Simulation summary

## silicon-I, O–H complex (O(i)–H(i)), charge -1, Cs symmetry, local vibrational mode: the 2nd highest of 5, an asymmetric Si-O-Si stretch
HSE06 at r²SCAN's lattice results
harmonic wavenumber (64-site cell, one k-point): 1071 cm-1

## a-Si3N4 with 4.3 NH2/nm² and 4.3 NH/nm², reaction N-[C6H12BO2]* + MoCl5 → N-MoCl4* + [C6H12BO2]Cl at a full inhibitor layer of pinacolborane (bound by HBpin + H* → BC6H12O2* + H2; 1.7 per nm²), less one molecule per cell,, surface cell area 1.16 nm²
rev-vdW-DF2//r²SCAN+rVV10 results
remark: not checked against measurements; its edge-sharing tetrahedra may be unusually reactive; one patch of a glass that a learned potential made; the slab has a lower form
transition-state energy (relative to the separated reactants): 1.67 eV
activation barrier (from the adsorbed state): 3.13 eV
reaction energy (from the separated reactants to the adsorbed products): -0.97 eV
reaction energy (from the separated reactants to the separated products): -0.58 eV

## water attack that cleaves the Zr–N bond of the oxidized zirconium nitride surface model Zr(OH)3-NH2 in an aqueous medium, pure-water hydrolysis, 3 explicit water molecules added
ωB97M-V/C-PCM//B3LYP-D4 results
remark: this method missed its lab check; includes the metal's uptake of water; the metal may hold too few waters
Gibbs energy of the reactant complex relative to the separated reactants (25 °C): -137.2 kJ/mol
Gibbs energy of the transition state relative to the separated reactants (Zr-N breaks, 25 °C): -82.8 kJ/mol
Gibbs energy of the product complex relative to the separated reactants (25 °C): -105.9 kJ/mol

## amorphous InGaZnO_x (In/Ga/Zn molar ratio 2/2/1), O atom (bonded to 2 Ga and 1 Zn at 1.86 to 2.02 Å), melt-quench model no. 5, without defects
r²SCAN with semicore states results
remark: such values missed their lab check; a learned potential made the glass
quadrupole coupling C_Q of ¹⁷O: 3.53 MHz

## the gas-phase reaction AlCl2(NEtMe) → AlCl2 + NEtMe
a collision-limit estimate on ωB97M-V//PBE0-D3(BJ) results
remark: not checked against measurements
log10 of an upper bound on the high-pressure rate constant in s⁻¹ (200 °C): -23.6
log10 of an upper bound on the high-pressure rate constant in s⁻¹ (300 °C): -16.1
log10 of an upper bound on the high-pressure rate constant in s⁻¹ (400 °C): -10.8

## gas-phase dissociation TeHMe⁺ → TeH⁺ + CH3
ωB97M-V//ωB97X-D3(BJ) results
remark: not checked against measurements
dissociation energy at 0 K: 2.91 eV

## Sn substituting for one Ir atom at a depth of 0.8 Å in Si-terminated IrSi(011), axis convention b < a < c, Sn relaxes away from the substitutional site
BEEF-vdW on rescaled rev-vdW-DF2 geometries results
remark: the same calculation in rev-vdW-DF2 missed its lab check on pure metals
substitution energy (Sn taken from solid α-Sn, Ir returned to solid Ir): 0.50 eV

## V_O with added H near the a-SiO2/a-InGaZnO4 interface (model 2), a-InGaZnO4 side of interface 2, d = 3.4 Å
r2SCAN results
remark: one site in one model; includes a wider rearrangement of the stack; a lower structure may be missing; the passivant doesn't stay bonded at the defect; not checked against measurements
binding energy (positive if bound) relative to a free H atom (charge +2 before and after): 3.11 eV

## the gas-phase dissociative electron attachment e⁻ + CF3CHF → C2HF3 + F⁻, parent molecule: 1,2,2,2-tetrafluoroethyl radical
ωB97M-V//ωB97X-D3(BJ) results
remark: not checked against measurements
thermochemical threshold energy at 0 K: -0.44 eV

## clean InN(10-10), reaction Sc (adatom) + In (top layer) → Sc (top layer) + In (adatom) (an adatom's exchange into the top layer), 1.61 nm² cell
rev-vdW-DF2//r²SCAN+rVV10 results
remark: not checked against measurements
activation barrier: 0.25 eV
reverse barrier: 1.92 eV

## monoclinic hafnium oxide [P2_1/c, #14], C on the O site (C(O)), O_3c site, defect charge +4, C relaxed to an interstitial-like position next to the vacated site
PBEsol results
distance from C to O (the 5th nearest O among the neighbors of C and of its starting site): 2.82 Å
stretching force constant between C and O (the 5th nearest O among the neighbors of C and of its starting site): 1.3 eV/Å²

## La3Os [Pnma], r2SCAN structure, axes c < a < b
r²SCAN+SOC results
ballistic conductance per area (across the (111) plane): 0.159 ×10¹⁵ S/m²

## 4H-silicon carbide [P6_3mc, #186], Fe interstitial (Fe(i)), 4H phase, S = 1/2 center with net charge -1 e, local symmetry close to C1
HSE06 results
net spin on all the C atoms: 0.07 electrons
net spin on all the Fe atoms: 1.02 electrons
net spin on all the Si atoms: -0.09 electrons

## carbon (C) [Fd-3m, #227], substitutional Cu atom (Cu(C)), charge -1, spin 1, about C2v symmetry, nucleus: C with 4 C at 1.50 to 1.56 Å, 2.61 Å from the atom with the most spin, mean of 4 alike
r²SCAN on HSE06 geometries results
net spin on the atom (in its Voronoi cell): -0.002 electrons

## reaction CH3* → CH2* + H* on Al-terminated RuAl(100) precovered with 7.4 CH3 per nm², supercell area of 1.07 nm²
r²SCAN+rVV10//rev-vdW-DF2 results
remark: the same calculation in rev-vdW-DF2 missed its lab check on clean surfaces' barriers; the layer rearranges into a higher form than its reference, and a lower one may exist
activation barrier from the adsorbed reactant: 1.56 eV

## amorphous Al2O3 surface with an OH density of 7.2 nm⁻², reaction O-H* + SiMe3Cl → O-SiMe3* + HCl (SiMe3Cl = chlorotrimethylsilane), surface cell area 1.11 nm²
r²SCAN+rVV10 results
remark: one patch of a glass that a learned potential made; other bonds change too; the slab has a lower form
length of the new Si-O bond in the product: 1.61 Å

## wurtzite gallium nitride [P6_3mc, #186], native N interstitial (N(i)), charge +2, spin 1/2, about C1 symmetry, nucleus: Ga with 4 N at 1.88 to 2.05 Å, 2.7 Å from the atom with the most spin
HSE06 results
remark: the isotropic part lacks core polarization
isotropic ⁶⁹Ga hyperfine coupling a: 62.4 MHz
axial ⁶⁹Ga hyperfine coupling b (A∥ = a + 2b): 20.0 MHz

## Li2Ni12P7 (lithium nickel phosphide) [P-6, #174], relaxed using the r2SCAN functional
PBEsol + Boltzmann transport with a constant mean free path results
remark: the same calculation in r2SCAN missed its lab check; so anisotropic that a polycrystal's value can lie far from the mean
apparent carrier density from the size of the mean Hall coefficient at 295 K: 3.98 ×10²² cm⁻³
Hall mobility at 295 K per nm of mean free path: 0.846 cm²/(V s)

## amorphous SiO2 with 4.1 F per nm², reaction F* + RuO4 → RuO4F* (bound by one of its O in the place of that F), 1.45 nm² cell, gas at 10 Pa
transition-state theory on optB88-vdW//r²SCAN+rVV10 results
remark: r2SCAN+rVV10 missed its lab check on sticking probabilities; one patch of a glass that a learned potential made; the saddle may be that of another motion; the slab has a lower form; with estimated vibrations
log10 of the rate constant of the reaction from the adsorbed state in s⁻¹ (250 °C): -3.7

## cleavage of free Si(GeH3)F3⁺ into Si(GeH3)F2 and F with the charge retained on the F fragment
ωB97M-V//ωB97X-D3(BJ) results
remark: not checked against measurements
dissociation energy at 0 K: 13.81 eV

## 50 cat.% Zr-doped tetragonal HfO2 (P42/nmc), dopants filling adjacent cation planes in turn normal to the polar-phase c axis, unstrained Hf16Zr16O64 supercell
PBEsol results
remark: the same calculation in r2SCAN+rVV10 missed its lab check
energy relative to the polar Pca21 phase: 50.6 meV per formula unit

## gas-phase EI fragmentation WCl3(NH2) + e⁻ → [WCl2(NH2)]⁺ + Cl + 2e⁻
PBE0-D3(BJ)//ωB97X-D3(BJ) results
remark: not checked against measurements; a ground state's spin is unsure
thermochemical threshold energy at 0 K: 11.40 eV

## bare W(110) surface, reaction [C5H7O2]* + AlMe2(OiPr) → Me* + [C5H7O2]AlMe(OiPr)* (AlMe2(OiPr) = isopropoxodimethylaluminium) at a full inhibitor layer of acetylacetone (enol) (bound by Hacac → C5H7O2* + ½ H2; 2.7 per nm²), surface cell area 1.48 nm²
rev-vdW-DF2//r²SCAN+rVV10 results
remark: not checked against measurements
reaction energy (from the separated reactants to the adsorbed products): -0.35 eV

## gaseous MnOF2, name: difluorooxomanganese
CCSD(T)//ωB97X-D3(BJ) results
remark: not checked against measurements; spin-contaminated
vertical ionization energy: 11.54 eV
adiabatic ionization energy: 11.33 eV
vertical electron affinity: 2.06 eV
adiabatic electron affinity: 2.93 eV